[DFT-r2SCAN] Cs₂Cu₂HfS₄ in C2/m: shortest Cu–S bond length = 2.32 Å, shortest Hf–S bond length = 2.57 Å, shortest Cs–S bond length = 3.40 Å
[r²SCAN+rVV10] CsAuThTe₃ in Cmcm: ΔEf = -1.19 eV/atom